Formula; System; Method; Remark; Result
hydroxylated α-cristobalite SiO2(101) (single silanols, 4.9 OH/nm²); band of the antisymmetric C-H stretch of CH3 bonded to Si (6 modes per cell) at the reacting site after the step O-H* + SiMe3(NMe2) → O-SiMe3* + HNMe2, cell area 1.6 nm²; r2SCAN+rVV10; "such values missed their lab check in r2SCAN+rVV10; the product may have lower forms"; "mean harmonic wavenumber weighted by IR intensity 3097 cm^-1; anharmonic wavenumber estimated from a Morse potential 2970 cm^-1; harmonic frequency of the deuterated isotopologue (D replacing H) 2290 cm^-1"
initially bare rutile GeO2(110), after adsorbing 1.9 HF per nm²; 1.07 nm² cell; r2SCAN+rVV10; sensitive to the slab's thickness; "mean atoms-in-molecules (AIM) charge by Bader partitioning for added F with Ge coordination number 1 -0.74 e; average F–Ge distance for added F with 1 bonded Ge neighbours 1.764 angstrom"